Calculated properties

## reconstructed m-HfO₂(001) with S_O substitutions at 11.4 nm⁻², introduced after reconstruction of the bare surface, recoil ejection of Hf from the surface, kick along the outward normal to the Hf atom, which has 2 Hf-O and 5 Hf-S bonds to the surface and lies 1.36 Å below the highest atom, 1.06 nm² cell at 0 K, one trajectory after a recoil of 21.3 eV, the departing fragment being the kicked atoms with any ligands that hung on them, less any that have broken away
r2SCAN molecular dynamics results
upward displacement of the departing fragment at t = 89.97 fs: 3.51 angstrom
upward displacement of the departing fragment at t = 108.99 fs: 4.02 angstrom
upward displacement of the departing fragment at t = 129.56 fs: 4.51 angstrom
upward displacement of the departing fragment at t = 161.64 fs: 5.00 angstrom
upward displacement of the departing fragment at t = 260.75 fs: 5.50 angstrom
upward displacement of the departing fragment at t = 319.02 fs: 6.03 angstrom